Calculated properties

compound; symmetry; case; theory; remark; result
MoAl5; P6322; -; r2SCAN; -; "density of states within about 0.4 eV of the Fermi energy 0.183 states/eV per atom; energy relative to the P321 phase -3.80 meV atom⁻¹"
C3Si2Sn7; No. 156; at 6 GPa; HSE06; -; density of states within about 0.4 eV of the Fermi energy 0.316 states/eV per atom
ReMo3S2Se4Te2; P3m1; -; r2SCAN+D3(BJ); -; density of states within about 0.4 eV of the Fermi energy 0.233 states/eV per atom
NbNi2Al8; Immm; -; MN15-L; doubtful: the average over energy may be far from the value at the Fermi level itself, and can even change the other way; density of states within about 0.4 eV of the Fermi energy 0.297 states/eV per atom
SrCuMnGe2 (strontium copper manganese germanide); No. 5; -; r2SCAN; not the ground state; "density of states within about 0.4 eV of the Fermi energy 0.370 states/eV per atom; spin polarization near the Fermi level -6.46 %; max. atomic spin moment ms 3.984 μB"
HfTaTeSSe2; C2/m; -; HSE06+D3(BJ); -; density of states within about 0.4 eV of the Fermi energy 0.282 states/eV per atom
Cu2CdGeS2Te2; Ama2; +0.8% biaxial strain in the (100) plane; r2SCAN; -; "density of states within about 0.4 eV of the Fermi energy 0.115 states/eV per atom; energy relative to the unstrained structure 1.039 meV atom⁻¹; average in-plane stress (tensile positive) 0.910 GPa"
intermetallic TaAg3Al2; No. 194; on the lattice of TaCu3Al2; r2SCAN+rVV10+SOC; -; density of states within about 0.4 eV of the Fermi energy 0.381 states/eV per atom